We ran LDA on a (10-10)-oriented surface of Ti3N (R-3c) (5.9 Å film) and found that its workfunction is 3.2 eV.
We ran r2SCAN on InAgSeSO8 (Cm) (remark: doubtful) and found that its hole eff. mass (directional harmonic avg.) is 4.497 m_e.
We ran PBEsol on substitutional Mo on the Ta site (site 3 of 3) in WTa3O6 (R3) (1 in 12) and found that its density of electronic states g(E) within roughly 0.4 eV on either side of the Fermi level is 0.417 states/eV per atom.
We ran r²SCAN+D3(BJ)-ATM on a (11-20)-oriented surface of CuYSi (P63/mmc) (10.2 Å film) and found that its density of electronic states g(E) within roughly 0.2 eV on either side of the Fermi level is 0.357 states/eV per atom.
When ZnCu2I4 (P-42m) is calculated with HSE06, the a-axis length is 6.137 angstrom and the unit cell dimension c is 5.978 angstrom.
When a neutral vacant Sr site in CuMg3Sr (P21/m) (60-atom cell) is calculated with BLYP, the density of electronic states g(E) within roughly 0.4 eV on either side of the Fermi level is 0.536 states/eV per atom.
When a (110)-oriented surface of ε-Ti2N (P42/mnm) (6.9 Å film) is calculated with PET-OMAD-S (machine-learned potential), the surface formation energy is 2.3 J/m².
We ran optB86b-vdW on ZnIrMg6 (I4/mmm) and found that its density of electronic states g(E) within roughly 0.4 eV on either side of the Fermi level is 0.321 states/eV per atom.
We ran r²SCAN+rVV10 on substitutional Na on the Al site in zincblende AlN (1 in 27) and found that its M_tot per cell is 2 μB and its maximum local spin moment is 0.331 μB.
When substitutional Co on the Fe site (14-fold site) in Al2GaFe3 (P4/mmm) (1 in 12) is calculated with PBEsol (remark: doubtful: the average over energy may be far from the value at the Fermi level itself, and can even change the other way), the DOS spin polarization near EF is -55.20 %.
When a (100)-oriented surface of In6Pd4Sr (I-42m) (10.5 Å film) is calculated with r²SCAN+D3(BJ)-ATM, the density of electronic states g(E) within roughly 0.2 eV on either side of the Fermi level is 0.536 states/eV per atom.
When a (10-10)-oriented film of Nb6CN2 (about 9 Å thick (on the ordered crystal's own axes), with W for the outermost Nb) is calculated with r2SCAN, the workfunction is 4.4 eV.
When Sn2FeSr3O9 (P-3m1) is calculated with PBEsol, the density of electronic states g(E) within roughly 0.4 eV on either side of the Fermi level is 0.275 states/eV per atom, the DOS spin polarization near EF is -35.65 % and the maximum local spin moment is 3.110 μB.
We ran HSE06 on a (100)-oriented surface of Zn2AuLaSi (Imm2) (12.7 Å film) and found that its density of electronic states g(E) within roughly 0.2 eV on either side of the Fermi level is 0.370 states/eV per atom.
We ran r2SCAN on neutral interstitial B in Al4Ga3MgCa2 (P-4m2) (30-atom cell) and found that its density of electronic states g(E) within roughly 0.4 eV on either side of the Fermi level is 0.268 states/eV per atom.
When a (100)-oriented film of SnZr2 (about 8 Å thick, with Pb for the outermost Sn) is calculated with LDA, the density of electronic states g(E) within roughly 0.2 eV on either side of the Fermi level is 1.311 states/eV per atom.